Crystal & Symmetry & Case & Functional & Remark & Result \\
\hline
Ga2Si2O7 & P21/c & Pb substituting for Ga, 1 in 8 & r²SCAN & - & substitutional energy 3.6 eV \\
AsTiV(100) surface & P4/nmm, no. 129 & 10.6 Å film & r²SCAN & - & near-Fermi-level density of states (DOS, window half-width ≈ 0.2 eV) 0.699 states/eV per atom \\
Al$_2$Ru$_3$Si & P2/m, no. 10 & - & PBEsol & - & cell volume per atom 13 Å³ per atom \\
Mg$_5$SrY$_4$ & P4/mmm, no. 123 & lutetium at the yttrium position (next to 8 Mg and 6 Y), 1 in 16 & r2SCAN+SOC & doubtful: it includes the strain energy of another functional's geometry & substitutional energy 0.2 eV \\
BeCd$_3$HgS$_5$ & P1, no. 1 & - & r²SCAN & - & cell volume per atom 23 Å³ per atom \\
Mn$_3$N(11$\bar{2}$0) surface & P$\bar{6}$m2, no. 187 & 6.4 Å film & HSE06 & doubtful: the result may owe much to the strain of another method's geometry & maximum site-projected spin moment 4.241 μ_B \\
Pd$_2$RuSc$_3$(110) surface & P4/mmm, no. 123 & 9.1 Å film & PBEsol & - & near-Fermi-level density of states (DOS, window half-width ≈ 0.2 eV) 0.658 states/eV per atom \\
Co$_2$MnNi$_5$ & Fmm2, no. 42 & - & PBEsol & - & net magnetization 1.2 Bohr magnetons per atom \\